DFT results

| compound | symmetry | system | functional | remark | result |
|---|---|---|---|---|---|
| 9R perovskite BaSiO3 | - | C_{O}, on the 9e position, fractional coordinates 0.5, 0, 0 | r2SCAN with HSE06 band edges | further charges may be stable | emission width at 300 K (hole capture at charge -1) 0.73 eV |
| In2BP3O12 | P63/m | (10-11) surface plane, top layer a half layer of O, then P | r2SCAN meta-GGA | - | surface energy 1.09 J/m² |